First-principles data

Within r²SCAN+rVV10, Ga2GeSe6 [C2/c, #15] is found to have a mean Bader effective charge QB of Ga of 1.05 e, a mean Bader effective charge QB of Ge of 1.01 e and a mean Bader effective charge QB of Se of -0.52 e.
Co2GeS4 [Fd-3m] was studied in DFT-r2SCAN, where its mean Bader effective charge QB of Co equals 0.79 e, its mean Bader effective charge QB of Ge equals 1.12 e and its mean Bader effective charge QB of S equals -0.68 e.
BaIrPd2Ga4 [R-3m, #166] was studied in DFT-r2SCAN, where its mean Bader effective charge QB of Ba equals 1.21 e, its mean Bader effective charge QB of Ir equals -1.05 e, its mean Bader effective charge QB of Pd equals -0.71 e and its mean Bader effective charge QB of Ga equals 0.32 e.
Within DFT-r2SCAN, SrHgRuO5 [P6_3/m, #176] is found to have a mean Bader effective charge QB of Sr of 1.69 e, a mean Bader effective charge QB of Hg of 1.03 e, a mean Bader effective charge QB of Ru of 2.18 e and a mean Bader effective charge QB of O of -0.98 e.
Nb7V [I4/mmm, #139] was studied in DFT-r2SCAN, where its mean Bader effective charge QB of Nb equals -0.03 e and its mean Bader effective charge QB of V equals 0.23 e.
Within DFT-r2SCAN, ScAl3 [I4/mmm, #139] is found to have a mean Bader effective charge QB of Sc of 1.29 e and a mean Bader effective charge QB of Al of -0.43 e.
YPSe [Pnma] was studied in DFT-r2SCAN, where its mean Bader effective charge QB of Y equals 1.88 e, its mean Bader effective charge QB of P equals -0.66 e and its mean Bader effective charge QB of Se equals -1.22 e.
Within r²SCAN+rVV10, Ba2SmInS5 [Cmc21] is found to have a mean Bader effective charge QB of Ba of 1.49 e, a mean Bader effective charge QB of Sm of 1.93 e, a mean Bader effective charge QB of In of 1.30 e and a mean Bader effective charge QB of S of -1.24 e.
CrBr2F2 [Cmmm, #65] was studied in r²SCAN+U+rVV10, where its mean Bader effective charge QB of Cr equals 1.86 e, its mean Bader effective charge QB of Br equals -0.22 e and its mean Bader effective charge QB of F equals -0.71 e.
Sc2Rh3Ir3 [Pmmm, #47] was studied in DFT-r2SCAN, where its mean Bader effective charge QB of Sc equals 1.63 e, its mean Bader effective charge QB of Rh equals -0.41 e and its mean Bader effective charge QB of Ir equals -0.68 e.
Hf4Mn3Cu [Pmmm, #47] was studied in DFT-r2SCAN, where its mean Bader effective charge QB of Hf equals 1.02 e, its mean Bader effective charge QB of Mn equals -0.95 e and its mean Bader effective charge QB of Cu equals -1.25 e.
Within DFT-r2SCAN, SrMgAu2Ge [Imm2, #44] is found to have a mean Bader effective charge QB of Sr of 1.43 e, a mean Bader effective charge QB of Mg of 1.57 e, a mean Bader effective charge QB of Au of -1.13 e and a mean Bader effective charge QB of Ge of -0.74 e.
Within DFT-r2SCAN, LaYCu [I4mm, #107] is found to have a mean Bader effective charge QB of La of 0.67 e, a mean Bader effective charge QB of Y of 1.01 e and a mean Bader effective charge QB of Cu of -1.68 e.
RbNaMgBr4 [P2_1/m, #11] was studied in r²SCAN+rVV10, where its mean Bader effective charge QB of Rb equals 0.86 e, its mean Bader effective charge QB of Na equals 0.89 e, its mean Bader effective charge QB of Mg equals 1.68 e and its mean Bader effective charge QB of Br equals -0.86 e.
Within DFT-r2SCAN, LaGaV2O8 [P-3m1, #164] is found to have a mean Bader effective charge QB of La of 2.27 e, a mean Bader effective charge QB of Ga of 2.10 e, a mean Bader effective charge QB of V of 2.27 e and a mean Bader effective charge QB of O of -1.11 e.
Zr6RuIr5 [P2/m] was studied in DFT-r2SCAN, where its mean Bader effective charge QB of Zr equals 1.67 e, its mean Bader effective charge QB of Ru equals -1.21 e and its mean Bader effective charge QB of Ir equals -1.77 e.
Within r²SCAN+rVV10, RbSnSe2S [P-1] is found to have a mean Bader effective charge QB of Rb of 0.83 e, a mean Bader effective charge QB of Sn of 1.45 e, a mean Bader effective charge QB of Se of -0.65 e and a mean Bader effective charge QB of S of -0.99 e.
Cs3Mn2Cl2F5 [I4/mmm] was studied in r²SCAN+U, where its mean Bader effective charge QB of Cs equals 0.88 e, its mean Bader effective charge QB of Mn equals 1.61 e, its mean Bader effective charge QB of Cl equals -0.79 e and its mean Bader effective charge QB of F equals -0.86 e.
Within DFT-r2SCAN, Ba4Sr3 [P6/mmm] is found to have a mean Bader effective charge QB of Ba of 0.35 e and a mean Bader effective charge QB of Sr of -0.44 e.
Li6Po2Se [I4/mmm, #139] was studied in DFT-r2SCAN, where its mean Bader effective charge QB of Li equals 0.88 e, its mean Bader effective charge QB of Po equals -1.74 e and its mean Bader effective charge QB of Se equals -1.79 e.
La2Pd15Ag2 [R-3m, #166] was studied in DFT-r2SCAN, where its mean Bader effective charge QB of La equals 1.73 e, its mean Bader effective charge QB of Pd equals -0.25 e and its mean Bader effective charge QB of Ag equals 0.13 e.
Within r²SCAN+U, Ra3CoNb2O9 [P-3m1, #164] is found to have a mean Bader effective charge QB of Ra of 1.63 e, a mean Bader effective charge QB of Co of 1.43 e, a mean Bader effective charge QB of Nb of 2.78 e and a mean Bader effective charge QB of O of -1.32 e.
Y4AlSe3 [Cmmm, #65] was studied in r²SCAN+rVV10, where its mean Bader effective charge QB of Y equals 1.64 e, its mean Bader effective charge QB of Al equals -1.86 e and its mean Bader effective charge QB of Se equals -1.56 e.
ScZr4Ru5 [P4/mmm, #123] was studied in DFT-r2SCAN, where its mean Bader effective charge QB of Sc equals 1.53 e, its mean Bader effective charge QB of Zr equals 1.56 e and its mean Bader effective charge QB of Ru equals -1.55 e.